First-principles data

| formula | symmetry | theory | result |
|---|---|---|---|
| Bi$_2$CuGa$_3$Se$_2$ | P$\bar{4}$m2 | r2SCAN+D4 | DOS within ~0.2 eV of E$_F$ 0.114 states/eV per atom |
| CuPtSrZn | R3m | BEEF-vdW | DOS within ~0.2 eV of E$_F$ 0.386 states/eV per atom; mean Fermi velocity ⟨v$_F$⟩ 6.349 10⁵ m/s |
| Hf2SiN | P63/mmc | r²SCAN | DOS within ~0.2 eV of E$_F$ 0.322 states/eV per atom |
| tungsten digermanide | I4/mmm | OFR2 | DOS within ~0.2 eV of E$_F$ 0.254 states/eV per atom; mean Fermi velocity ⟨v$_F$⟩ 4.490 10⁵ m/s |